Computed values

Within DFT-PBE, Hf₅SnN₆ (space group C2/m) is found to have a density of states within about 0.4 eV of the Fermi level of 0.282 states/eV per atom. Within DFT-r2SCAN, MnFeP₂ (space group Cc) is found to have a density of states within about 0.4 eV of the Fermi level of 0.484 states/eV per atom, a spin polarisation near the Fermi level of -50.78 % and a largest spin moment on one atom of 1.702 μB. Cs₄AgInH₈ (space group Cmmm) was studied in DFT-PBE (remark: doubtful), where its density of states within about 0.4 eV of the Fermi level equals 0.362 states/eV per atom. Within DFT-PBEsol, Fe₃CoPt₃Ni₅ (space group Pmmm) is found to have a density of states within about 0.4 eV of the Fermi level of 0.893 states/eV per atom, a spin polarisation near the Fermi level of -49.33 % and a largest spin moment on one atom of 2.970 μB. Within DFT-PBE, Mo₃NbS₄Se₄ (space group P3m1) is found to have a density of states within about 0.4 eV of the Fermi level of 0.199 states/eV per atom. Within r²SCAN+D3(BJ), platinum diantimonide (PtSb₂) (space group P3̄m1) is found to have a density of states within about 0.4 eV of the Fermi level of 0.454 states/eV per atom. CoNi₃Si₈ (space group Cmmm) (biaxially strained by +2% in the (001) plane) was studied in DFT-PBE, where its density of states within about 0.4 eV of the Fermi level equals 0.243 states/eV per atom, its energy relative to the unstrained cell equals 8.995 meV/atom and its mean in-plane stress, positive in tension equals 5.364 GPa. ZrWNi (space group Imma) (spins alternating (001) planes) was studied in DFT-r2SCAN, where its density of states within about 0.4 eV of the Fermi level equals 1.076 states/eV per atom, its largest spin moment on one atom equals 0.337 μB and its energy relative to the ferromagnetic start equals 24.68 meV per Ni atom. CoAgP₄ (space group P2₁/c) (using the CoAgAs₄ cell parameters) was studied in vdW-DF-cx, where its density of states within about 0.4 eV of the Fermi level equals 0.509 states/eV per atom. RbAgCuBr₄ (space group P4₂/mmc) (biaxially strained by -1% in the (100) plane) was studied in DFT-PBEsol (remark: doubtful), where its density of states within about 0.4 eV of the Fermi level equals 0.195 states/eV per atom. Within DFT-PBEsol, covellite copper(II) sulfide (space group P6₃/mmc) is found to have a density of states within about 0.4 eV of the Fermi level of 0.323 states/eV per atom. Within DFT-PBE, Si8C5Ge3 (space group Pm) is found to have a density of states within about 0.4 eV of the Fermi level of 0.191 states/eV per atom. Within DFT-r2SCAN, Nb₄C₃Si (space group P6₃/mmc) (-3% [0001] uniaxial strain) (remark: doubtful) is found to have a density of states within about 0.4 eV of the Fermi level of 0.333 states/eV per atom and an energy relative to the unstrained cell of 9.862 meV/atom. Mo₃ReS₈ (space group Imm2) (biaxially strained by +1.5% in the (010) plane) was studied in PBE+D3(BJ), where its density of states within about 0.4 eV of the Fermi level equals 0.259 states/eV per atom, its energy relative to the unstrained cell equals 4.938 meV/atom and its mean in-plane stress, positive in tension equals 3.156 GPa. pentlandite nonacobalt octasulfide (biaxially strained by +1.5% in the (110) plane) was studied in DFT (LDA), where its density of states within about 0.4 eV of the Fermi level equals 0.440 states/eV per atom. NbSiO₄ (space group I4₁md) (using the SiGeO₄ cell parameters) was studied in AM05 (remark: doubtful: a missing or small moment may come from starting with too little spin, or none), where its density of states within about 0.4 eV of the Fermi level equals 0.328 states/eV per atom. Ti6CP5 (space group P2/m) was studied in DFT-PBEsol (remark: doubtful: the average over energy may be far from the value at the Fermi level itself, and can even change the other way), where its density of states within about 0.4 eV of the Fermi level equals 0.556 states/eV per atom. Hf₂ZrCN₂ (space group C2) (Imm2 configuration) was studied in DFT (LDA), where its density of states within about 0.4 eV of the Fermi level equals 0.252 states/eV per atom. Within DFT-PBE, Au5Cu3Sn8 (space group C2/m) (+0.75% biaxial strain in the (001) plane) is found to have a density of states within about 0.4 eV of the Fermi level of 0.370 states/eV per atom, an energy relative to the unstrained cell of 0.805 meV/atom and a mean in-plane stress, positive in tension of 0.735 GPa. NbMoPt₄Si₆ (space group Pm) was studied in DFT-PBEsol, where its density of states within about 0.4 eV of the Fermi level equals 0.220 states/eV per atom. Sr₃FeN₃ (space group P6₃/m) was studied in DFT-PBE (remark: not the ground state), where its density of states within about 0.4 eV of the Fermi level equals 0.283 states/eV per atom, its spin polarisation near the Fermi level equals 15.16 % and its largest spin moment on one atom equals 1.531 μB. Within DFT-PBE, TiMoN₂ (space group P6̄) is found to have a density of states within about 0.4 eV of the Fermi level of 0.184 states/eV per atom. TaV₅N₆ (space group P6̄m2) (using the TaW₅N₆ cell parameters) was studied in vdW-DF-cx, where its density of states within about 0.4 eV of the Fermi level equals 0.204 states/eV per atom. NbWO4 (space group Pmn21) (+2.4% biaxial strain in the (001) plane) was studied in DFT-PBEsol, where its density of states within about 0.4 eV of the Fermi level equals 0.457 states/eV per atom.